Simulation summary

Task: estimate the r2SCAN ΔSCF on r2SCAN+rVV10 geometries result for a surface In atom (bonded to 5 O, and to N of the adsorbate; 1.2 Å below the adsorbate-free surface's top heavy atom) beside intact adsorbed pyridine on bare bixbyite In2O3(111) (coverage 0.56 per nm²) (remark: its calibration, in a metal, may not carry over).
Answer: In 3d5/2 core-level binding energy (CLBE, from the surface's pre-adsorption vacuum level, aligned to one measured peak) 449.59 eV